Task: estimate the r2SCAN result for N6 O1 P4 in Pnnm (remark: with a line 85% as strong at 1175 cm⁻¹).
Answer: strongest Raman line between 700 and 1400 cm⁻¹ 783 cm⁻¹

Task: estimate the r2SCAN result for Ca1 O6 V2 in C2/m (remark: with a line 72% as strong at 729 cm⁻¹).
Answer: strongest Raman line between 700 and 1400 cm⁻¹ 1001 cm⁻¹